First-principles data

compound & space group & case & theory & remark & result \\
\hline
ordered WSe$_{1.75}$Te$_{0.25}$ & #156 & - & DFT-PBE & - & calculated band-gap energy 0.68 eV \\
MnRu$_{3}$ & #65 & - & DFT-PBE & - & heat of formation 0.40 eV atom⁻¹ \\
LaPb3 & Pm-3m & on the lattice of LaSn3 & DFT-PBEsol & doubtful & density of states within about 0.2 eV of the Fermi energy 0.627 states/eV per atom; Fermi-surface average of v$_{F}$ 5.659 10⁵ m/s \\
MnFePdNi$_{5}$ & #71 & (010) plane strained biaxially by +2.4%, remaining dimensions unchanged & DFT-PBEsol & - & calculated band-gap energy 0.00 eV \\